Calculated properties

## Be_Ta in a-Ta50Si20N30, mean of the per-site values
PBEsol on r2SCAN geometries results
remark: not checked against measurements; a learned potential made the glass; some hops end in hardly any well; sites were chosen for an easy hop of the host's atom
barrier to jump into a neighbouring Ta vacancy: 0.66 eV